According to GGA-PBE, D023-ZrGa₃ (100) [I4/mmm] (d_slab = 4.0 Å) has a mean distance to the nearest neighbour of 2.619 Å, a distance between the film's outermost nuclei of 2.885 Å and a shortest distance between two atoms of 2.448 Å.
At the GGA-PBEsol level, the (100) surface of tetragonal NdRh₂Si₂ (neodymium rhodium silicide) [I4/mmm] (d_slab = 4.1 Å) shows a mean distance to the nearest neighbour of 2.450 Å, a distance between the film's outermost nuclei of 2.181 Å and a shortest distance between two atoms of 2.325 Å.